Within r²SCAN+U, CaCoF₆ (space group R3̄) is found to have a bulk elastic modulus of 23 GPa.
Sc₆RhGa₅ (space group Cmmm) was studied in DFT-r2SCAN, where its bulk elastic modulus equals 92 GPa.
Mg7Rh2Sn2 (space group Immm) was studied in DFT-r2SCAN, where its bulk elastic modulus equals 65 GPa.
Within DFT-r2SCAN, Sc6InGa5 (space group Immm) is found to have a bulk elastic modulus of 81 GPa.
Within DFT-r2SCAN, Y₄Ga₅Ge₂ (space group P2/m) is found to have a bulk elastic modulus of 78 GPa.
Within DFT-r2SCAN, Y₆ScIn₅ (space group Immm) is found to have a bulk elastic modulus of 60 GPa.
Within DFT-r2SCAN, o-phosphorus pentoxide is found to have a bulk elastic modulus of 43 GPa. In the lab, P2O5 (amorphous) shows a bulk modulus of 24.8 GPa (293 K).
Pt₂ZnSi₂ (space group C2/m) was studied in DFT-r2SCAN, where its bulk elastic modulus equals 160 GPa.